Computed values

[r2SCAN+rVV10] Ba3PdSb2 (space group Pnma): crystal density = 5.89 g/cm^3, ΔE vs. competing phases = -17 meV atom⁻¹, energy of cohesion = 3.95 eV atom⁻¹
[HSE06] Cu2ZnSnTe2S2 (space group C2): calculated band-gap energy = 0.84 eV
[HSE06] Cu2ZnSiTeS3 (space group No. 1): calculated Eg (direct) = 2.32 eV, bandgap calculated with spin–orbit coupling (SOC) = 2.26 eV
[HSE06] YTa(PO4)2(SO4) (space group No. 9): calculated band-gap energy = 4.80 eV
[r2SCAN+U] BiSc11W12O48 (space group P2/m): calculated band-gap energy = 1.73 eV
[r2SCAN+rVV10, against HSE06's band edges] Ag2CdSnSe2S2 (space group C2), interstitial O: EC − ED = 0.77 eV, depth of the deepest CTL from the closest band edge = 0.24 eV
[r2SCAN] CaFe4B4 (space group No. 86): lowest antisite pair formation energy = 3.12 eV
[r2SCAN+rVV10] NaLiBi (space group No. 189), (10-11) face: surface energy σ = 0.46 J/m2
[r2SCAN+rVV10] SnGeO4 (space group Cmmm), (331) surface: surface energy σ = 1.65 J/m2
[r2SCAN] Mg3Ir4Sn (space group No. 229): compression modulus = 181 GPa
[the study of a defect (r2SCAN, against HSE06's band edges)] alpha-Bi2Ti4O11, Sb_Ti: defect formation energy at mid-gap under the most favorable growth conditions = -0.65 eV
[r2SCAN+rVV10] YPd2Si2 (space group No. 139): magnetic moment per atom = 0.00 μ_B/atom
[r2SCAN+rVV10] Rb2Cd3SnP4 (space group No. 164), (02-21) face: VBM depth below vacuum (semi-local functional) = 3.59 eV, electron affinity (semilocal DFT) = 3.00 eV
[r2SCAN] ordered Hf0.5Ti1.5Sb (space group No. 107), (112) face: surface energy σ = 1.35 J/m2
[r2SCAN+rVV10] Ba2PtGa (space group Amm2): compression modulus = 35 GPa
[r2SCAN+rVV10] In3AsP2 (space group No. 9), (13-3) face: surface energy σ = 0.79 J/m2